Within BLYP, intermetallic Ti₂In₅ in #127 is found to have a N(E) within ~0.4 eV of E_F of 0.768 states/eV per atom.
intermetallic ZrNbAl₄ in #216 was studied in HSE06 hybrid DFT, where its N(E) within ~0.4 eV of E_F equals 0.334 states/eV per atom.
An Au atom occupying a Ru lattice site (Au_Ru) (site 2 of 2) in 6H-BaRuO₃ in #194 (1 in 6) was studied in r2SCAN+rVV10, where its N(E) within ~0.4 eV of E_F equals 0.635 states/eV per atom.
Within HSE03, a neutral As-site vacancy (V_As) (site 2 of 2) in ordered La₄As₂.₅P₀.₅ in #82 (28-atom cell) is found to have a N(E) within ~0.4 eV of E_F of 0.815 states/eV per atom.
A neutral Pd-site vacancy (V_Pd) (site 2 of 2) in calcium palladium germanide (Ca₅Pd₂Ge) in #69 (32-atom cell) was studied in HSE06 hybrid DFT, where its N(E) within ~0.4 eV of E_F equals 0.468 states/eV per atom.
La6RuNi4Al3Sn in P-6m2 was studied in DFT (PBEsol), where its N(E) within ~0.4 eV of E_F equals 0.865 states/eV per atom.
Within DFT (PBEsol), ordered Mg₀.₂₅Zn₀.₇₅Pt in #139 is found to have a N(E) within ~0.4 eV of E_F of 0.232 states/eV per atom.
Within r2SCAN+rVV10, nickel oxide (NiO) in #131 is found to have a N(E) within ~0.4 eV of E_F of 0.350 states/eV per atom.
Within r2SCAN+rVV10, hafnium titanium nickel silicide (Hf₂TiNi₄Si₄) in #71 is found to have a N(E) within ~0.4 eV of E_F of 0.377 states/eV per atom.
Within r2SCAN meta-GGA, Pt2S2SeTe in Cm is found to have a N(E) within ~0.4 eV of E_F of 0.186 states/eV per atom.
A neutral Sc-site vacancy (V_Sc) (next to 12 Fe, 3 Mg and 1 Sc) in intermetallic MgSc₃Fe₈ in #160 (36-atom cell) was studied in r2SCAN meta-GGA, where its N(E) within ~0.4 eV of E_F equals 0.755 states/eV per atom, its spin polarization near E_F equals -53.12 %, its total spin magnetic moment of the cell equals 50.22 μ_B and its maximum spin magnetic moment on a single atom equals 2.653 μ_B.
Within r2SCAN meta-GGA, intermetallic WCoPt in #44 is found to have a N(E) within ~0.4 eV of E_F of 0.803 states/eV per atom.
A Mg atom occupying a Zn lattice site (Mg_Zn) in manganese ruthenium zinc nitride (Mn₂RuZnN) in #123 (1 in 8) was studied in DFT (PBEsol), where its N(E) within ~0.4 eV of E_F equals 0.676 states/eV per atom, its total spin magnetic moment of the cell equals 0.000 μ_B and its maximum spin magnetic moment on a single atom equals 2.062 μ_B.
Within HSE06 hybrid DFT, a Ni atom occupying a Cu lattice site (Ni_Cu) in intermetallic Ti₅Cu in #65 (1 in 6) is found to have a N(E) within ~0.4 eV of E_F of 0.858 states/eV per atom.
Within MVS, a neutral Sr-site vacancy (V_Sr) in strontium palladium germanide (Sr₂Pd₃Ge) in #166 (24-atom cell) is found to have a N(E) within ~0.4 eV of E_F of 0.296 states/eV per atom.
Within r2SCAN+rVV10, I substituting for Te (site 1 of 2) in Y8GeP3Te4 in R-3m (1 in 8) is found to have a N(E) within ~0.4 eV of E_F of 0.333 states/eV per atom.